Calculated properties

cyclo[C(C)CHCHCHCH]* + O* → cyclo[C(C)CCHCHCH]* + OH* on Ru(0001) by rev-vdW-DF2 => C-H distance in the transition state (breaking bond) 1.52 Å, H-O distance in the transition state (forming bond) 1.22 Å, magnitude of the transition state's imaginary frequency (rigid slab) 1512 cm-1, net Bader charge on the adsorbate in the transition state -1.56 e, zero-point correction to the forward barrier -0.17 eV
reaction Rh(acac)(cod)* → Rh(cyclo[CH2CH2CHCHCH2CHCHCH])(acac)* + H* on Rh(111) precovered with 2.5 CH3 per nm², 1.57 nm² cell, acac: acetylacetonate, cod: 1,5-cyclooctadiene by rev-vdW-DF2 (remark: the search may have missed a lower arrangement of the layer) => C-H distance in the transition state (breaking bond) 1.52 Å, magnitude of the transition state's imaginary frequency (rigid slab) 917 cm-1, net Bader charge on the adsorbate in the transition state -0.40 e, zero-point correction to the forward barrier -0.19 eV